Computed values

| Formula | System | Functional | Remark | Result |
|---|---|---|---|---|
| reaction CH3Br* → CH3* + Br* on Al-terminated D023-ZrAl3(110) | - | rev-vdW-DF2 | this method missed its lab check | ETS − EIS, with the adsorbed reactant as initial state 0.27 eV; saddle-point energy with respect to the gaseous reactant -0.16 eV |
| reaction ZrCpCl3* → Zr(cyclo[CCHCHCHCH])Cl3* + H* on Si-terminated ZrSi2(021) (axes c < a < b) | - | optB88-vdW//rev-vdW-DF2 | the same calculation in rev-vdW-DF2 missed its lab check; the barrier may be too low, as DFT didn't follow the whole path | ETS − EIS, with the adsorbed reactant as initial state 1.25 eV; saddle-point energy with respect to the gaseous reactant -0.34 eV |
| CH3OH* → CH3* + OH* on CH2CHCH2-precovered Ir(111) (2.9 CH2CHCH2/nm²) | A = 1.03 nm² | r2SCAN+rVV10//rev-vdW-DF2 | the same calculation in rev-vdW-DF2 missed its lab check on clean surfaces' barriers; the program warned about an electronic state; a lower path, on which other bonds change too, may exist | ETS − EIS, with the adsorbed reactant as initial state 1.95 eV; reverse Ea relative to isolated adsorbed products 2.31 eV; saddle-point energy with respect to the gaseous reactant 1.34 eV |
| reaction Ru(C6H6)(chd)* → Ru(chd)* + C6H6* on Al-terminated RuAl(100) precovered with 6.2 CH3 per nm² | 1.61 nm² cell, chd: 1,3-cyclohexadiene | RPBE//rev-vdW-DF2 | the reactant is unbound in this method, so this means little | ETS − EIS, with the adsorbed reactant as initial state 2.80 eV |
| elementary step CHCHCCHC* + * → CHCHCCH* + C* on Rh(100) | - | r2SCAN+rVV10//rev-vdW-DF2 | the same calculation in rev-vdW-DF2 missed its lab check | ETS − EIS, with the adsorbed reactant as initial state 1.03 eV |
| reaction acac* → CH3CCHC(CH3)O* + O* on Al/Cu-terminated η2-CuAl(001) (axes b < c < a) | acac: acetylacetonate | optB88-vdW//rev-vdW-DF2 | the same calculation in rev-vdW-DF2 missed its lab check | ETS − EIS, with the adsorbed reactant as initial state 0.15 eV |
| splitting of surface-bound MoF5 into adsorbed MoF4 and one fluorine adatom on the silicon-terminated (110) face of Mo3Si precovered with 5.2 iodine atoms per square nanometer | A = 1.35 nm² | optB88-vdW//rev-vdW-DF2 | the same calculation in rev-vdW-DF2 missed its lab check on clean surfaces' barriers | ETS − EIS, with the adsorbed reactant as initial state 0.54 eV; saddle-point energy with respect to the gaseous reactant -1.69 eV; coverage-induced shift of the transition-state energy from its clean-surface value, both relative to the gas phase 1.01 eV |
| SiH2I2* → SiHI2* + H* on Ru/Si-terminated RuSi(110) (CsCl-type) with 5.1 I per nm² already adsorbed | A = 0.97 nm² | optB88-vdW//rev-vdW-DF2 | the same calculation in rev-vdW-DF2 missed its lab check on clean surfaces' barriers | ETS − EIS, with the adsorbed reactant as initial state 0.75 eV; saddle-point energy with respect to the gaseous reactant 0.14 eV |
| AlH3Cl_ads → AlH2Cl_ads + H_ads on aluminum-terminated NiAl(100) | - | r2SCAN+rVV10//rev-vdW-DF2 | the same calculation in rev-vdW-DF2 missed its lab check | ETS − EIS, with the adsorbed reactant as initial state 0.41 eV |
| reaction Ru(cyclo[CH2CHCHCHCHCH])(PhEt)* → Ru(PhEt)* + cyclo[CH2CHCHCHCHCH]* on Ru(10-15) | PhEt: ethylbenzene | rev-vdW-DF2 | this method missed its lab check; an adsorbate's ring lies on the surface, and has nearly left its metal | ETS − EIS, with the adsorbed reactant as initial state 0.26 eV |
| the reaction Al(iPr-amd)(C2H5)2* → Al(iPr-amd)(C2H5)* + C2H5* on Al/Cu-terminated θ-CuAl2(101) | iPr-amd: N,N'-diisopropylacetamidinate | r2SCAN+rVV10//rev-vdW-DF2 | the same calculation in rev-vdW-DF2 missed its lab check | ETS − EIS, with the adsorbed reactant as initial state 0.19 eV; saddle-point energy with respect to the gaseous reactant -0.99 eV |
| the reaction CH3OH* → CH3O* + H* on Mo(110) precovered with 1.7 C6H6 per nm² | 1.75 nm² cell | optB88-vdW//rev-vdW-DF2 | the same calculation in rev-vdW-DF2 missed its lab check on clean surfaces' barriers | ETS − EIS, with the adsorbed reactant as initial state 0.33 eV; reverse Ea relative to isolated adsorbed products 1.88 eV |
| the reaction SiH3Cl* → SiH2Cl* + H* on Si-terminated PtSi(011) (axes b < a < c) precovered with 6.3 Cl per nm² | 1.58 nm² cell | rev-vdW-DF2 | this method missed its lab check on clean surfaces' barriers | ETS − EIS, with the adsorbed reactant as initial state 0.70 eV; saddle-point energy with respect to the gaseous reactant 0.45 eV |
| reaction iPr-dad* → CH3CH(CH3)NCHCH* + CH3CH(CH3)N* on Ni/Si-terminated NiSi(010) (axes b < a < c) | iPr-dad: 1,4-diisopropyl-1,4-diazabutadiene | r2SCAN+rVV10//rev-vdW-DF2 | the same calculation in rev-vdW-DF2 missed its lab check | ETS − EIS, with the adsorbed reactant as initial state 0.69 eV; saddle-point energy with respect to the gaseous reactant -3.05 eV |
| C2H2_ads → CHC_ads + H_ads on aluminum-terminated Ni2Al3(10-11) | - | optB88-vdW//rev-vdW-DF2 | the same calculation in rev-vdW-DF2 missed its lab check | ETS − EIS, with the adsorbed reactant as initial state 1.60 eV; saddle-point energy with respect to the gaseous reactant -1.35 eV |
| cyclo[CH(SiCl)CHCHCHCH]* dissociating to (Cp)* + SiCl* on the scandium/silicon-terminated ScSi(010) surface (axes c < a < b) | - | optB88-vdW//rev-vdW-DF2 | the same calculation in rev-vdW-DF2 missed its lab check; the path may rise further; only an estimate, as no saddle converged | ETS − EIS, with the adsorbed reactant as initial state 0.15 eV |
| the reaction Ti(N(CH3)2)4* → Ti(N(CH3)2)3* + N(CH3)2* on Si-terminated C54-TiSi2(111) precovered with 3.9 N(CH3)2 per nm² | 1.82 nm² cell | RPBE//rev-vdW-DF2 | the search may have missed a lower arrangement of the layer; the reactant is unbound in this method, so this means little | ETS − EIS, with the adsorbed reactant as initial state 3.32 eV |
| the reaction Hf(NH3)Cp2Cl* → Hf(HCl)(NH2)Cp2* on Hf/N-terminated HfN(100) | - | RPBE//rev-vdW-DF2 | only an estimate, as no saddle converged; a reactant or product has no intact minimum | ETS − EIS, with the adsorbed reactant as initial state 2.18 eV |
| splitting of adsorbed cyclo[CH(SiCl)CHCHCHCH] into surface-bound cyclopentadienyl and SiCl on the silicon-terminated (210) face of HfSi (lattice constants b < c < a) | - | r2SCAN+rVV10//rev-vdW-DF2 | the same calculation in rev-vdW-DF2 missed its lab check; the saddle has no imaginary mode on a rigid slab | ETS − EIS, with the adsorbed reactant as initial state 0.68 eV |
| the reaction CH3CH2CH* → CH3CH2C* + H* on Mo/Si-terminated tetragonal MoSi2(110) | - | rev-vdW-DF2 | this method missed its lab check | ETS − EIS, with the adsorbed reactant as initial state 0.19 eV |
| reaction Al(CH3)2Cl* → Al(CH3)2* + Cl* on Al/Sc-terminated Al3Sc(111) precovered with 2.5 (MeCp) per nm² | A = 2.03 nm² | rev-vdW-DF2 | this method missed its lab check on clean surfaces' barriers; the surface itself rearranges; the layer rearranges into a higher form than its reference, and a lower one may exist; may include a further rebuilding of the surface | ETS − EIS, with the adsorbed reactant as initial state 0.32 eV; saddle-point energy with respect to the gaseous reactant -0.60 eV |
| CH3C(CH2)NCCH3* → CH3CNC(CH2)CH2* + H* on Co/Si-terminated CoSi2(110) | - | optB88-vdW//rev-vdW-DF2 | the same calculation in rev-vdW-DF2 missed its lab check; the surface itself rearranges | ETS − EIS, with the adsorbed reactant as initial state 0.82 eV |
| the reaction SiCl2F2* → SiClF2* + Cl* on Si/Ti-terminated Ti5Si3(0001) | - | r2SCAN+rVV10//rev-vdW-DF2 | the same calculation in rev-vdW-DF2 missed its lab check; run without spin, with rev-vdW-DF2's change with spin added; the program warned about an electronic state; the barrier may be too low, as DFT didn't follow the whole path; it probably has a faster way to split | ETS − EIS, with the adsorbed reactant as initial state 0.39 eV; saddle-point energy with respect to the gaseous reactant -1.86 eV |
| dissociation of adsorbed RhCl(CO)2 into adsorbed RhCl(CO) and CO on the Al/Rh-terminated RhAl(110) surface bearing 11.9 H atoms per nm² | A = 1.01 nm² | r2SCAN+rVV10//rev-vdW-DF2 | the same calculation in rev-vdW-DF2 missed its lab check on clean surfaces' barriers; the saddle has no imaginary mode on a rigid slab | ETS − EIS, with the adsorbed reactant as initial state 0.98 eV; saddle-point energy with respect to the gaseous reactant -2.26 eV; coverage-induced shift of the transition-state energy from its clean-surface value, both relative to the gas phase 1.23 eV |
| HCO_ads → CH_ads + O_ads on silicon-terminated Mo5Si3(110) | - | RPBE//rev-vdW-DF2 | - | ETS − EIS, with the adsorbed reactant as initial state 0.71 eV |